DFT results

Compound	Symmetry	Case	Functional	Remark	Result
Ba<sub>2</sub>ZrVO<sub>6</sub>(110) slab	#139	Ba<sub>2</sub>O<sub>2</sub> termination above ZrVO<sub>4</sub>, from the bulk band edges	HSE06 hybrid DFT	-	IP 3.24 eV
Ca2Al2O5	Ima2	self-trapped hole	r2SCAN meta-GGA	-	polaron stabilization energy 0.44 eV; energy level above the valence band maximum 1.57 eV; energy cost of the lattice distortion 1.13 eV
rutile SnO<sub>2</sub>	#136	nearest-neighbor Sb<sub>Sn</sub>–V<sub>Sn</sub> pair	HSE06 hybrid DFT	Sb_Sn–v_Sn can rearrange into a lower defect; v_Sn(-4) may not be converged; v_Sn can rearrange into a lower defect	E<sub>bind</sub> for Sb<sub>Sn</sub><sup>+</sup> + V<sub>Sn</sub><sup>4-</sup> → (Sb<sub>Sn</sub>-V<sub>Sn</sub>)<sup>3-</sup> (positive if bound) 1.98 eV
LuCu2O4	C2/c	(11-1) surface, ending in O over LuO, from the bulk band edges	r2SCAN meta-GGA	-	EA 4.78 eV
ZnBe<sub>2</sub>S<sub>3</sub>	#43	point defect Zn<sub>S</sub>, site 16b at 0.02 0.08 0.62	r2SCAN with HSE06 band edges	-	ZPL energy for electron capture by the +2 charge state 2.13 eV; lattice reorganization energy λ (e⁻ capture, initial q = +2) 0.69 eV; average vibrational quantum for electron capture by a centre of charge +2 37 meV; Huang–Rhys factor S (lower bound, electron capture, q = +2) 18.5; classical barrier height E<sub>b</sub> for radiationless electron capture at defect charge +2 0.75 eV; vertical emission energy for radiative electron capture by the +2 state 1.44 eV
double perovskite Sr<sub>2</sub>InTaO<sub>6</sub>(001) slab	-	2 O termination above InTa and, on the other side, O termination above 2 Sr	r2SCAN meta-GGA	-	mean surface energy γ 1.26 J/m^2; energy of filled surface states above the top of the valence band 0.69 eV; E<sub>CBM</sub> − E<sub>SS</sub> (lowest unoccupied surface state) 0.97 eV; half the trace of the mean surface stress tensor (tensile positive) 1.5 N/m
TaZn2	P63/mmc	Zn migration by the vacancy mechanism, path: the easiest	r2SCAN on a learned potential's paths	-	migration energy barrier 0.75 eV
CaIn<sub>2</sub>S<sub>4</sub>	#66	point defect In<sub>Ca</sub>, in the growth that favours it most	r2SCAN with HSE06 band edges	-	charge-state +1 formation energy (E<sub>F</sub> at the VB maximum) -0.34 eV; charge-state 0 formation energy (E<sub>F</sub> at the VB maximum) 1.15 eV; charge-state -1 formation energy (E<sub>F</sub> at the VB maximum) 2.83 eV
AgCuGa2Se4	I-4	(110) surface, ending in Se over CuGa, from the bulk band edges	HSE06 hybrid DFT	-	IP 5.85 eV
KAuS<sub>5</sub>	#72	point defect H<sub>i</sub>	r2SCAN with HSE06 band edges	-	(+/0) charge transition level above the VBM 0.93 eV; (+/0) charge transition level below the CBM 1.69 eV; (0/-) charge transition level above the VBM 1.36 eV; (0/-) charge transition level below the CBM 1.26 eV
MgPtNbO<sub>6</sub>(001) slab	#102	a half-occupied layer of MgO<sub>2</sub> termination above PtO<sub>2</sub>	r2SCAN meta-GGA	-	electron work function 5.44 eV
BaPb(001) slab	#63	a half-occupied layer of BaPb termination above BaPb	r2SCAN meta-GGA	-	electron work function 2.90 eV